According to HSE06-D3(BJ)//r2SCAN+rVV10, the reaction HfCl3* + F* → HfFCl3(g) at the added Hf atom (originally bonded to 6 F) on HfF4(100) with an extra HfF4 formula unit (A = 1.52 nm² per surface cell) (remark: not checked against measurements) has an E_des(etch product) of 1.57 eV.

According to HSE06, an O vacancy with added S near the interface of amorphous HfO2 on amorphous InGa3Zn2O8 (0.2 Å into the amorphous HfO2 from interface 1) (remark: one site in one model; includes a wider rearrangement of the stack; a lower structure may be missing; not checked against measurements) has a passivation reaction energy (negative if exothermic) exchanging atoms with orthorhombic S8 (Fermi level at mid-gap of amorphous InGa3Zn2O8) of -1.83 eV and an E_pass for H2S passivation with H2 evolution, negative if exothermic, E_F = midgap of amorphous InGa3Zn2O8 of -1.41 eV.